Calculated properties

At the r2SCAN+rVV10 level, C10H12Cl2N2 (space group P21/c) shows an average QTAIM charge of C of 0.05 e, an average QTAIM charge of H of 0.29 e, an average QTAIM charge of N of -1.20 e and an average QTAIM charge of Cl of -0.75 e.

At the r2SCAN+rVV10 level, Y2InSe (space group Cmcm) shows an average QTAIM charge of Y of 1.61 e, an average QTAIM charge of In of -1.59 e and an average QTAIM charge of Se of -1.62 e.

At the r2SCAN+U level, La2NiGaO6 (space group P21/c) shows an average QTAIM charge of La of 2.16 e, an average QTAIM charge of Ni of 1.45 e, an average QTAIM charge of Ga of 1.99 e and an average QTAIM charge of O of -1.29 e.

At the DFT (r2SCAN) level, Na2ZnB6O11 (space group C2/c) shows an average QTAIM charge of Na of 0.90 e, an average QTAIM charge of Zn of 1.36 e, an average QTAIM charge of B of 2.43 e and an average QTAIM charge of O of -1.61 e.

According to DFT (r2SCAN), Ra2PdO4 (space group I4/mmm) has an average QTAIM charge of Ra of 1.60 e, an average QTAIM charge of Pd of 1.38 e and an average QTAIM charge of O of -1.14 e.

According to r2SCAN+rVV10, Ba8CuN2 (space group C2/m) has an average QTAIM charge of Ba of 0.64 e, an average QTAIM charge of Cu of -1.34 e and an average QTAIM charge of N of -1.87 e.

At the DFT (r2SCAN) level, Zr3Pd2Pt (space group P21/m) shows an average QTAIM charge of Zr of 1.67 e, an average QTAIM charge of Pd of -1.50 e and an average QTAIM charge of Pt of -2.00 e.

At the DFT (r2SCAN) level, ScFeNiAl (space group F-43m) shows an average QTAIM charge of Sc of 1.45 e, an average QTAIM charge of Fe of -1.02 e, an average QTAIM charge of Ni of -1.41 e and an average QTAIM charge of Al of 0.98 e.

According to r2SCAN+rVV10, Sr14Sn3As12 (space group R3) has an average QTAIM charge of Sr of 1.40 e, an average QTAIM charge of Sn of 0.34 e and an average QTAIM charge of As of -1.72 e.

According to DFT (r2SCAN), Au2CuAl (space group C2/m) has an average QTAIM charge of Au of -1.04 e, an average QTAIM charge of Cu of 0.19 e and an average QTAIM charge of Al of 1.88 e.

According to DFT (r2SCAN), RhPt2Cu5 (space group I4/mmm) has an average QTAIM charge of Rh of -0.15 e, an average QTAIM charge of Pt of -0.61 e and an average QTAIM charge of Cu of 0.27 e.

According to r2SCAN+rVV10, MgSnGeBr6 (space group P42nm) has an average QTAIM charge of Mg of 1.72 e, an average QTAIM charge of Sn of 1.23 e, an average QTAIM charge of Ge of 1.04 e and an average QTAIM charge of Br of -0.66 e.

At the r2SCAN+rVV10 level, PtAu3Bi6 (space group P21/c) shows an average QTAIM charge of Pt of -0.91 e, an average QTAIM charge of Au of -0.56 e and an average QTAIM charge of Bi of 0.43 e.

At the r2SCAN+U+rVV10 level, KAgCoCl5 (space group C2/c) shows an average QTAIM charge of K of 0.88 e, an average QTAIM charge of Ag of 0.86 e, an average QTAIM charge of Co of 1.23 e and an average QTAIM charge of Cl of -0.59 e.

At the DFT (r2SCAN) level, Cu2TiS3 (space group Cc) shows an average QTAIM charge of Cu of 0.59 e, an average QTAIM charge of Ti of 1.76 e and an average QTAIM charge of S of -0.98 e.

According to r2SCAN+rVV10, C6H4F2O (space group P212121) has an average QTAIM charge of C of 0.27 e, an average QTAIM charge of H of 0.23 e, an average QTAIM charge of O of -1.21 e and an average QTAIM charge of F of -0.69 e.

At the DFT (r2SCAN) level, CaLaY2S4 (space group P2/m) shows an average QTAIM charge of Ca of 1.44 e, an average QTAIM charge of La of 1.53 e, an average QTAIM charge of Y of 1.79 e and an average QTAIM charge of S of -1.64 e.

According to DFT (r2SCAN), Fe4Al3B2 (space group P4/mmm) has an average QTAIM charge of Fe of -0.92 e, an average QTAIM charge of Al of 1.90 e and an average QTAIM charge of B of -1.01 e.

According to DFT (r2SCAN), CaLa5Ga6 (space group Cmmm) has an average QTAIM charge of Ca of 1.31 e, an average QTAIM charge of La of 1.20 e and an average QTAIM charge of Ga of -1.22 e.

At the DFT (r2SCAN) level, SrMg8Pd4 (space group I4/mmm) shows an average QTAIM charge of Sr of 1.26 e, an average QTAIM charge of Mg of 1.26 e and an average QTAIM charge of Pd of -2.84 e.

At the r2SCAN+U level, KLiCeI5 (space group C2/c) shows an average QTAIM charge of K of 0.87 e, an average QTAIM charge of Li of 0.90 e, an average QTAIM charge of Ce of 1.89 e and an average QTAIM charge of I of -0.73 e.

At the DFT (r2SCAN) level, PtCuAu6 (space group P4/mmm) shows an average QTAIM charge of Pt of -0.13 e, an average QTAIM charge of Cu of 0.44 e and an average QTAIM charge of Au of -0.05 e.

At the DFT (r2SCAN) level, Pr3Ni4Ge4 (space group Immm) shows an average QTAIM charge of Pr of 1.56 e, an average QTAIM charge of Ni of -0.49 e and an average QTAIM charge of Ge of -0.68 e.

According to DFT (r2SCAN), Ti3NbV8 (space group R3m) has an average QTAIM charge of Ti of 1.10 e, an average QTAIM charge of Nb of 0.16 e and an average QTAIM charge of V of -0.43 e.